ordered Mg$_{0.5}$Zn$_{0.5}$S$_{0.875}$Se$_{0.125}$ (space group No. 6), neutral V$_{\mathrm{S}}$ (site 2 of 7), 32-atom supercell
functional: DSH
calculated width of the largest electronic gap close to E$_{F}$: 2.525 eV
calculated HOMO-LUMO energy gap ΔE$_{HL}$: 2.525 eV

La4Ni3Bi8 (space group P-4m2), Sn substituting for Bi (site 2 of 4), 1 in 16
functional: LDA
remark: doubtful: it includes the strain energy of another functional's geometry
substitution energy: 0.37 eV

barium zincate(100) (space group No. 62), 6.0-Å-thick slab
functional: PBEsol+D3(BJ)
remark: doubtful: it includes the strain energy of another functional's geometry
surface formation energy: 1.30 J m⁻²

calcium zirconium iron silicide (CaZrFe$_{4}$Si$_{4}$) (space group No. 123), Ge$_{\mathrm{Si}}$ (5-fold site), site fraction 1/16
functional: PBEsol
remark: doubtful
average bond length at the dopant site (5 nearest neighbors): 2.308 Å

barium gallium silicide (Ba$_{2}$Ga$_{3}$Si) (space group No. 187), (11$\bar{2}$0) surface, 6.5-Å-thick slab
functional: r²SCAN+SOC
electronic density of states near the Fermi level (within about 0.2 eV): 0.674 states/eV per atom

Hf$_{8}$CN$_{7}$ (space group No. 10), neutral V$_{\mathrm{N}}$ (site 4 of 5), 32-atom supercell
functional: r2SCAN
average outward breathing displacement of the defect's nearest neighbours: 0.028 Å
maximum change in position of a host atom: 0.066 Å

Sc4Pd5Ag (space group P4/mmm), (110) surface, 9.3 Å film
functional: PET-OMat-S (machine-learned potential)
surface formation energy: 1.08 J m⁻²

MgRhCuSn (space group F-43m), (110) surface, 8.9 Å film
functional: r2SCAN
surface formation energy: 0.96 J m⁻²

Mg3Pd4Sb (space group C2/m)
functional: r2SCAN
electronic density of states near the Fermi level (within about 0.4 eV): 0.299 states/eV per atom

Ta-Fe-Pt compound TaFePt$_{14}$ (space group No. 123), neutral O$_{\mathrm{i}}$, relative to the pure elements, supercell of 32 atoms
functional: PBEsol
defect formation enthalpy ΔH$_{f}$: 2.28 eV

TaFeB4 (space group P6/mmm)
functional: HSE06
calculated VBM–CBM gap: 0.00 eV

Ti-In-Bi compound Ti$_{5}$InBi$_{2}$ (space group No. 15), neutral In$_{\mathrm{Bi}}$, relative to the pure elements, supercell of 32 atoms
functional: PBEsol
defect formation enthalpy ΔH$_{f}$: 0.31 eV